Mg2BeCdS4 in R3m by DFT (PBEsol) → mean atomic volume 20.9 Å³/atom